First-principles data

crystal & symmetry & system & method & remark & surface energy [J/m^2] \\
\hline
Rh4Co & R-3m, no. 166 & (11-20)-oriented surface, 4.0 Å film & PBEsol & - & 2.8 \\
SrRh2As2 & P21/c, no. 14 & (110)-oriented surface, 7.8 Å film & HSE06 & doubtful: it includes the strain energy of another functional's geometry & 0.7 \\
CoNiCuAl & F-43m, no. 216 & (110)-oriented surface, 6.0 Å film & EAM (force field) & - & 1.5 \\
Sc3ZnGa3Ge2 & P-62m, no. 189 & (10-10)-oriented surface, 17.6 Å film & PBEsol & - & 1.2 \\
SrNi2Sb2 & P4/nmm, no. 129 & (100)-oriented surface, 6.7 Å film & PBEsol & - & 0.9 \\
SrZnGa2Sn & Imm2, no. 44 & (100)-oriented surface, 4.5 Å film & rMS-RPBEl & doubtful: it includes the strain energy of another functional's geometry & 0.6 \\
Ni2CuAl4 & R3m, no. 160 & (11-20)-oriented surface, 4.1 Å film & LDA & doubtful: it includes the strain energy of another functional's geometry & 1.7 \\
SrCu3Ge2 & C2/m, no. 12 & (100)-oriented surface, 7.1 Å film & MACE-MPA-0 (machine-learned potential) & - & 0.9 \\
Pd3In & Pmmn, no. 59 & (100)-oriented surface, 9.2 Å film & r2SCAN+SOC & - & 1.3 \\
CrB-type YSi & Cmcm & (001) surface, 11.4 Å film & PBEsol & - & 1.4 \\
SrMn2C2 & I4/mmm, no. 139 & (100)-oriented surface, 3.5 Å film & optB88-vdW & doubtful: it includes the strain energy of another functional's geometry & 1.9 \\
HfZr2TiN4 & P3m1, no. 156 & (11-20)-oriented surface, 6.2 Å film & rev-vdW-DF2 & doubtful: it includes the strain energy of another functional's geometry & 2.7 \\